| compound | symmetry | system | functional | result |
|---|---|---|---|---|
| Nb2Pd3 | Immm | -3% uniaxial strain along [010] | HSEsol+SOC | electronic DOS in a window of about ±0.2 eV centered on the Fermi energy 0.556 states/eV per atom |
| Au | Fm-3m, No. 225 | - | HISS+SOC | electronic DOS in a window of about ±0.2 eV centered on the Fermi energy 0.229 states/eV per atom; ⟨v_F⟩ 16.64 10⁵ m/s |
| MgBa3O | Pm-3m, No. 221 | +1% biaxial strain in the (001) plane | DFT (PBEsol) | electronic DOS in a window of about ±0.2 eV centered on the Fermi energy 1.002 states/eV per atom; E(ε) − E(0) 0.490 meV per atom; average in-plane stress (tensile positive) 0.258 GPa |
| Ca2RhPt3 | R-3m | +6.75% shear strain between [1-100] and [0001] | DFT (r2SCAN) | electronic DOS in a window of about ±0.2 eV centered on the Fermi energy 0.392 states/eV per atom; E(ε) − E(0) 17.26 meV per atom; τ_shear 4.457 GPa |